Computed values

[r²SCAN on HSE06 geometries] c-BN, S_{N}–V_{B} pair, charge -1, spin 1/2, about C3v symmetry, nucleus: B with 4 N at 1.51 to 1.60 Å, 3.52 Å from the atom with the most spin, mean of 3 alike: CQ(¹¹B) = -0.81 MHz, N↑ − N↓ in the atom's Voronoi cell = 0.007 electrons